{"formula": "Ba₇CaO₈", "sg": "P6̄m2", "xc": "PBEsol", "remark": "doubtful: the cell and its end members may not have kept one structure", "ΔE_mix vs. P63/mmc BaO and P63/mmc CaO [meV/atom]": 41.58}